Calculated properties

Crystal & Symmetry & Functional & Remark & net spin moment [Bohr magnetons per atom] \\
\hline
Lu3CoC4 & Immm & r2SCAN & - & 0.0 \\
Na2Mn3O7 & P-1, no. 2 & HSE06 & the magnetic order is undecided & 0.0 \\
Hf4NiGe4 & C2/m, no. 12 & PBEsol & - & 0.0 \\
ThRhIn & P-62m, no. 189 & r2SCAN & - & 0.0 \\
BaW2O6 & Cmcm, no. 63 & HSE06 & - & 0.1 \\
Ca2MgAl & Fm-3m & r²SCAN+rVV10 & - & 0.0 \\
CrTaO4 & Cmmm & HSE06 & - & 0.0 \\
Cu2SnSeS2 & Cmc21, no. 36 & HSE06+D3 & - & 0.0 \\
CsLa3O5 & Pnma, no. 62 & HSEsol & - & 0.0 \\
Ti4CN & P21/c, no. 14 & r2SCAN & - & 0.0 \\
Ir7Ga & Fm-3m & r2SCAN & - & 0.0 \\
Pb2HgO2I2 & C2/m, no. 12 & r²SCAN+rVV10 & - & 0.0 \\
ZrOSe & P213, no. 198 & HSE06 & - & 0.0 \\
HfTa2C3 & Immm & r2SCAN & - & 0.0 \\
CaBi6O4(PO4)4 & P-1, no. 2 & r²SCAN+rVV10 & - & 0.0 \\
Th4Ni2InGe4 & C2/m, no. 12 & r2SCAN & - & 0.0 \\
Au8Sc7NbS16 & C2/m & r2SCAN & - & 0.0 \\
YScO3 & Pnma, no. 62 & HSE06 & - & 0.0 \\
Zn2Co3O8 & P63mc, no. 186 & r2SCAN & the magnetic order is undecided & 0.2 \\
Sc7As2Te2 & Imm2, no. 44 & r2SCAN & - & 0.0 \\
NaPd2Te3 & P-3m1, no. 164 & r²SCAN+rVV10 & - & 0.0 \\
Ni12SiAs3 & P4/mmm, no. 123 & r2SCAN & the magnetic order is undecided & 0.1 \\
HfPd8 & I4/mmm & r2SCAN & - & 0.0 \\
In26GaP27 & F-43m & r²SCAN+rVV10 & - & 0.0 \\